DFT results

Q: What does HSE give for monoclinic In3GaAl2As6 (space group Cm, monoclinic)?
A: The mean separation ⟨d⟩ between arsenic and its 4 closest neighbors is 2.549 Å.

Task: estimate the r2SCAN+SOC result for arsenic incorporated on the silicon sublattice (site 1 of 3) in hexagonal Mg9Si5 (space group P6_3/m, hexagonal) (1 out of 10).
Answer: density of states within about 0.4 eV of the Fermi energy 0.209 states/eV per atom

Task: estimate the GGA-PBEsol result for a neutral aluminum antisite on the molybdenum site in trigonal Mo2Zn9Al3 (space group P-3m1, trigonal) (42-atom supercell, elemental reference states).
Answer: defect formation energy 2.07 eV

Q: What does GGA-PBEsol give for gallium incorporated on the molybdenum sublattice in alpha-molybdenum diboride (1 out of 8)?
A: The density of states within about 0.4 eV of the Fermi energy is 0.461 states/eV per atom.

Task: estimate the LDA result for palladium incorporated on the germanium sublattice in kesterite CZGeS (space group I-4, tetragonal) (1 out of 4).
Answer: calculated occupied-unoccupied gap 0.000 eV and calculated maximum gap around the Fermi energy 0.255 eV
Experimentally, undoped Cu2ZnGeS4 (kesterite, I-4) has a band gap of 1.85 eV (direct).

Task: estimate the r²SCAN result for Bi substituting for Al (next to 3 C) in Al6C3N2 (space group R-3m) (1 in 18) (remark: doubtful: the moment doesn't fit the electron count, so bands are partly filled on this k-mesh).
Answer: net magnetic moment of the simulation cell (spin only) 0.518 Bohr magnetons and largest single-site spin moment (m_max) 0.030 Bohr magnetons

Q: What does HSE give for gold incorporated on the copper sublattice in tetragonal copper monoxide (CuO) (space group P4_2/mmc, tetragonal) (1 out of 16)?
A: The substitutional energy is 1.29 eV.

Q: What does rev-vdW-DF2 give for a film with its surfaces parallel to the (10-10) planes of dihafnium silicide (Hf2Si) (roughly 12 Å in thickness, outermost Hf sites occupied by Ta)?
A: The calculated band gap is 0.00 eV.

Q: What does DD-RSH-CAM give for trigonal ordered Mg1.5Zn0.5SiO4 (space group P-3m1, trigonal)?
A: The calculated maximum gap around the Fermi energy is 8.293 eV and the calculated occupied-unoccupied gap is 8.293 eV.

Task: estimate the r2SCAN+SOC result for the (010) face of triclinic ordered In0.5Al0.5As0.25Sb0.75 (space group P1, triclinic) (8.8 Å thick layer) (remark: doubtful: it includes the strain energy of another functional's geometry).
Answer: surface energy per unit area 0.52 J/m^2

Q: What does HSE give for triclinic Cd11CuZn2S2Te12 (space group P1, triclinic)?
A: The calculated maximum gap around the Fermi energy is 1.274 eV and the calculated occupied-unoccupied gap is 0.000 eV.

Q: What does Stillinger-Weber (force field) give for the (100) face of orthorhombic Cd2HgS3 (space group Cmc2_1, orthorhombic) (6.2 Å thick layer)?
A: The surface energy per unit area is 0.92 J/m^2.

Q: What does r2SCAN+SOC give for a neutral tantalum antisite on the niobium site in monoclinic ordered Ta0.5Nb0.5Ge2 (space group C2/m, monoclinic) (48-site supercell)?
A: The density of states within about 0.4 eV of the Fermi energy is 0.278 states/eV per atom.

Q: What does GGA-PBEsol give for rhombohedral MnB2SnO6 (space group R-3, rhombohedral)?
A: The largest single-site spin moment (m_max) is 4.346 Bohr magnetons.

Task: estimate the r2SCAN+rVV10 result for the (11-20) surface of Tl2MnSnCl6 (space group R-3) (3.7 Å film) (remark: not the ground state).
Answer: magnetization M 0.50 μB per atom

Task: estimate the r²SCAN result for the (110) surface of TiNi2Cu (space group P4/mmm) (10.7 Å film).
Answer: density of states within about 0.2 eV of the Fermi energy 0.423 states/eV per atom

Q: What does PET-MAD-S 1.6 (machine-learned potential) give for orthorhombic RaAg2SiSe4 (space group I222, orthorhombic) (remark: doubtful: it relaxed to a cell whose proportions differ from the given one's by over 8%)?
A: The bulk modulus K is 43 GPa.

Task: estimate the HSE result for oxygen incorporated on the nitrogen sublattice in tetragonal Ba2RhAgN (space group P4/mmm, tetragonal) (1 out of 6).
Answer: substitutional energy -2.53 eV

Q: What does LDA give for the (100) face of tetragonal CoAlGe (space group P4/nmm, tetragonal) (11.7 Å thick layer)?
A: The magnetization M is 0.03 μB per atom.

Q: What does r²SCAN give for tetragonal PtCu (space group I4_1/amd, tetragonal)?
A: The average volume per atom is 13.6 Å³ per atom.

Q: What does GGA-PBEsol give for ZnIn2SiN4 (space group I-42m) (remark: doubtful: it relaxed to a cell whose proportions differ from the given one's by over 8%)?
A: The calculated band gap is 0.93 eV.

Q: What does GGA-PBEsol give for Au substituting for In in AgInSe2 (space group R-3m) (1 in 7)?
A: The density of states within about 0.4 eV of the Fermi energy is 0.258 states/eV per atom.

Task: estimate the r²SCAN result for the (010) face of triclinic Mg2Pt3Pd8 (space group P-1, triclinic) (11.8 Å thick layer).
Answer: surface energy per unit area 1.72 J/m^2

Task: estimate the HSE result for tungsten incorporated on the aluminum sublattice in 413 MAX phase Ti4AlN3 (x_W = 12.5%).
Answer: calculated occupied-unoccupied gap 0.000 eV